Computed values

Within a collision-limit estimate on r2SCAN-D4//PBE0-D3(BJ), the gas-phase reaction WF6(NH2Me) → WF6 + MeNH2 (remark: not checked against measurements) is found to have a maximum possible log10 k∞ at 200 °C, k∞ in s⁻¹ of 11.1, a maximum possible log10 k∞ at 300 °C, k∞ in s⁻¹ of 12.3 and a maximum possible log10 k∞ at 400 °C, k∞ in s⁻¹ of 13.1.
the gas-phase dissociative electron attachment e⁻ + SiH3(iBu) → SiH2(iBu)⁻ + H was studied in r2SCAN-D4//ωB97X-D3(BJ) (remark: not checked against measurements), where its 0 K thermochemical threshold energy equals 2.61 eV.
single S atom adsorbed on the fcc Al(111) surface in each periodic cell (in-plane cell area 111 Å²) was studied in PBEsol + Boltzmann transport (remark: the same calculation in r2SCAN missed its lab check), where its degree of diffuse electron scattering, 1 - p (0 when purely specular) equals 0.615, its excess resistivity × film thickness per surface, thick-film limit equals 5.49 μΩ cm nm, its diffuse scattering cross-section per defect, σ_diff equals 13.9 Å² and its defect-induced increase in the resistivity-thickness product, scaled to a defect density of 1 nm⁻² equals 1.24 μΩ cm nm.
Within harmonic transition-state theory on optB88-vdW//rev-vdW-DF2, surface decomposition of CH2CH* to CH2C* + H* on the Al termination of RuAl(100) (remark: the same calculation in rev-vdW-DF2 missed its lab check on barriers) is found to have a log10 k_fwd (s⁻¹) at 200 °C of 1.7, a log10 k_fwd (s⁻¹) at 300 °C of 3.4, a log10 k_fwd (s⁻¹) at 400 °C of 4.7 and a lg(k_rev/s⁻¹) at 300 °C, site-normalised, unit coverages of 10.1.
Within transition-state theory with Eckart tunneling on PW6B95-D3(BJ)//ωB97X-D3(BJ), the gas-phase reaction MoO2Br2 + cyclo[NHSiH2NHSiH2] → MoO(cyclo[NSiH2NHSiH2])(OH)Br2 (second reactant: a molecular model of a silazane ring of two Si; surface modeled: silicon nitride) (remark: not checked against measurements; a structure keeps a stray imaginary mode) is found to have a log10 k at 100 °C (high-pressure limit, k in cm³ molecule⁻¹ s⁻¹) of -28.1, a log10 k at 200 °C (high-pressure limit, k in cm³ molecule⁻¹ s⁻¹) of -25.5, a log10 k at 300 °C (high-pressure limit, k in cm³ molecule⁻¹ s⁻¹) of -23.8 and a log10 k at 400 °C (high-pressure limit, k in cm³ molecule⁻¹ s⁻¹) of -22.5.
the aqueous cleavage of the B-O bond of B(OH)2-OSi(OH)3 (a cluster model of borosilicate glass) by acid hydrolysis with H3O⁺ (no further explicit waters, etchant at 1 mol/L, associative path) was studied in ωB97M-V/C-PCM//B3LYP-D4 (remark: this method missed its lab check; in ωB97M-V/SMD it lies below a neighboring minimum, so is no barrier from that side; with so few waters the separated reactants lie too high, so the etchant seems too reactive), where its G(TS2) − G(separated reactants) for the B–O bond-breaking step at 25 °C equals 34.4 kJ/mol.
Within r2SCAN+rVV10, an unsupported (011) thin film of polar orthorhombic HfO2 (space group Pmn21) with a thickness of 5 metal-atom layers (indexed on a 3.4 × 5.1 × 3.8 Å cell, 1×2 cell, with 1 × (O²⁻ added on the positive face and O²⁻ taken off on the negative face) per 87 Å² cell) (remark: not checked against measurements; it may have no barrier to the lower form; only metastable) is found to have an E_vac(P+ face) − E_vac(P− face) of -0.54 eV.
gaseous ZrCl(OH)3 (name: chlorotrihydroxozirconium) was studied in CCSD(T)//ωB97X-D3(BJ) (remark: not checked against measurements), where its IE_v equals 11.11 eV.
Within LAK on r2SCAN geometries, an O atom (bonded to 1 In, 1 Ga and 1 Zn; 3.95 Å from the defect) at an O vacancy (charge +2; the missing O was bonded to 2 In and 2 Zn; nearest metals In at 2.2 Å, In at 2.4 Å, Zn at 2.7 Å, Zn at 2.9 Å and Zn at 3.1 Å) in melt-quenched amorphous InGaZnO4 (quench rate 270 K/ps) (remark: such values missed their lab check; a learned potential made the glass) is found to have a ¹⁷O QCC (C_Q) of 4.07 MHz.
Within r2SCAN-D4//ωB97X-D3(BJ), the gas-phase dissociative electron attachment e⁻ + AsMe2(iPr) → AsMe2⁻ + iPr (remark: not checked against measurements) is found to have a 0 K thermochemical threshold energy of 1.69 eV.
Within ωB97M-V//ωB97X-D3(BJ), gaseous ZrOBr (name: bromooxozirconium) (remark: spin-contaminated) is found to have an anion relaxation energy (E_relaxed − E_neutral geometry) of -0.06 eV.
An O atom (of a hydroxyl; neighbours In at 2.17 Å (which has 5 O), In at 2.29 Å (6 O), In at 2.37 Å (6 O); H at 0.986 Å; 0.99 Å from the defect) at interstitial H (charge +1; as a hydroxyl; nearest metals In at 2.5 Å, Ga at 2.7 Å, In at 2.7 Å, In at 2.8 Å and In at 3.1 Å) in amorphous In-Ga-Zn oxide (In:Ga:Zn = 2:1:1) (1 eV broadening, energy scale calibrated to ZnO's measured peak) was studied in LAK with a full core hole on r2SCAN geometries (remark: such values missed their lab check; a learned potential made the glass), where its O K-edge absorption onset at a cross section of 0.25 Mb equals 533.24 eV, its O K-edge XAS intensity-weighted average energy (IWAE, 528–548 eV) equals 539.20 eV, its O K-edge NEXAFS peak position (1st of 3) equals 536.7 eV, its photon energy of O K-edge absorption peak 2 of 3 equals 540.0 eV and its position of the 3rd of 3 oxygen K-edge X-ray absorption peaks equals 546.4 eV.
Within HSE06 ΔSCF on r2SCAN+rVV10 geometries, a surface O atom (bonded to 2 Al, and to Si of the adsorbate; 0.2 Å above the adsorbate-free surface's top heavy atom) beside intact adsorbed SiH2(NEt2)2 on bare, unpassivated (0001) surface of the α polymorph of Al2O3 (coverage 0.73 × 10¹⁴ cm⁻²) (remark: its lab check passed, but had no case like this; partly dissociated, with a bond stretched by over 18%) is found to have an O 1s core-level binding energy (CLBE, from the surface's pre-adsorption vacuum level, aligned to one measured peak) of 536.66 eV and an O 1s chemical shift referenced to the substrate's own O 1s line of 1.42 eV.
Co on Au's site in Au (Fm-3m) was studied in DFT-PBEsol (remark: this method missed its lab check), where its triply degenerate eigenvalue of the elastic dipole tensor (> 0 for dilatation of the crystal) equals -5.6 eV.
the removal of one oxygen atom from an isolated CrO2Cl molecule to leave CrOCl was studied in PBE0-D3(BJ)//ωB97X-D3(BJ) (remark: not checked against measurements), where its bond strength (BDE, 0 K) equals 4.21 eV.
a ferroelectric Pca2_1 Hf0.5Zr0.5O2(111) film sandwiched between Ru(0001) electrodes under short-circuit conditions (6 cation planes thick, ordered alloy, hcp Ru strained to fit the film, abrupt single-domain model, polarization counted from cubic fluorite, with 1/2 F added for each outermost cation at its top interface, at the bottom electrode) was studied in LDA on r2SCAN+rVV10 geometries (remark: the same calculation in r2SCAN+rVV10 missed its lab check; includes any change in the interface's bonding), where its change in electron Schottky barrier height on polarization reversal (P away from minus toward the electrode) equals -0.15 eV.